Calculated properties

1. O16 Sn7 Ti1 in No. 71: r2SCAN meta-GGA electron density-of-states effective mass 0.28 m_e, effective density of states for electrons at T = 300 K 3.7e+18 per cm³, E$_{CB2}$ − E$_{CB1}$ 0.54 eV, effective mass of holes 1.6 m_e, hole DOS mass m$_{dh}$ 1.6 m_e, effective density of states in the valence band at 300 K 5e+19 per cm³
2. Br11 Cs1 Nb4 in No. 51: r2SCAN+rVV10 valence-band separation E$_{v1}$ − E$_{v2}$ 0.00 eV
3. Ag3 Bi4 Mg1 Sr2 in No. 115: r2SCAN+rVV10 shortest Ag–Bi distance 2.75 Å, shortest Mg–Bi distance 2.95 Å, shortest Sr–Ag distance 3.63 Å
4. BaSrZnN2 in I4mm: r2SCAN meta-GGA shortest Zn–N distance 1.82 Å, shortest Sr–N distance 2.55 Å, shortest Ba–N distance 2.62 Å
5. Cl3 O1 Sc2 in No. 12: r2SCAN+rVV10 in-plane electron mass 10 m_e, electron density-of-states effective mass 14 m_e, effective density of states for electrons at T = 300 K 1.3e+21 per cm³, E$_{CB2}$ − E$_{CB1}$ 0.01 eV, effective mass of holes 13 m_e, hole effective mass parallel to the layers 12 m_e
6. Ge1 Mg2 Rh2 in No. 127: r2SCAN meta-GGA electric field gradient (EFG) V$_{zz}$ at germanium nuclei 16.8 ×10²¹ V/m², (V$_{xx}$ − V$_{yy}$)/V$_{zz}$ at the Ge site 0.00, absolute value of the nuclear quadrupole coupling constant of germanium 79.7 MHz, highest NQR transition frequency for Ge 13.3 MHz
7. Mg3 Pt2 Y1 in No. 26: r2SCAN meta-GGA unscreened plasma frequency 4.18 eV, rms Fermi velocity ⟨v_F²⟩^(1/2) 5.35 ×10⁵ m/s, ρ$_0$ × λ 17.0 ×10⁻¹⁶ Ω m², ħω_p,min 3.34 eV, max. plasma freq. 4.91 eV, resistivity–mean free path product along the best axis 11.6 ×10⁻¹⁶ Ω m²
8. As2 Be1 Na1 Zn1 in No. 12: HSE06 hybrid DFT computed band gap 0.78 eV
9. ordered Mo$_2$In$_{0.5}$Al$_{0.5}$C in No. 187: r2SCAN meta-GGA E$_f$ -0.09 eV/atom
10. Ca2 Ir4 Mn1 Si3 in No. 115: r2SCAN meta-GGA (remark: metallic, and in good metals electrons carry most of the heat) Pugh's ratio B/G 2.48, longitudinal wave speed c$_L$ 5.02 km s⁻¹, S-wave velocity V$_S$ 2.57 km s⁻¹, mean sound velocity v$_m$ 2.88 km s⁻¹, T$_D$ 334 K, minimum lattice thermal conductivity 0.86 W/(m·K)
11. Cl4 Na1 Rh1 in No. 15: r2SCAN + SOC spin-orbit-induced spin splitting in the valence band 0.00 meV, coefficient α of the SOC-induced valence-band spin splitting 0.00 eV Å, spin splitting of the conduction band 0.00 meV, SOC-induced spin-splitting parameter α (conduction band) 0.00 eV Å
12. C$_4$H$_8$N$_{10}$O$_6$ in No. 2: r2SCAN + SOC bandgap (r2SCAN, SOC included) 2.42 eV